Simulation summary

crystal & space group & functional & net magnetic moment (non-collinear calculation) [μB per formula unit] \\
\hline
Mg2VO3 & P-3m1 & r2SCAN+U, by a search for non-collinear orders & 0.00 \\
Fe2MnSi & Fm-3m & r2SCAN, by a search for non-collinear orders & 0.00 \\